First-principles data

Sr interstitial in a-AlN, q = 0, average of the lowest-energy sites of the cells by r2SCAN (remark: not checked against measurements; a learned potential made the glass; the glass settled further in some cells) -> E_sol vs. bulk Sr 1.13 eV, E_sol vs. isolated Sr atom -0.69 eV
ruthenium monosilicide in Pm-3m, no. 221, Mo on the Si site (Mo_{Si}), chemical potentials bounded by the elemental phases or spontaneous vacancy formation, competing compounds not considered by r2SCAN (remark: not checked against measurements) -> solution energy of Mo under Ru-rich conditions, relative to bulk Mo 2.28 eV, solution energy of Mo under Si-rich conditions, relative to bulk Mo 2.55 eV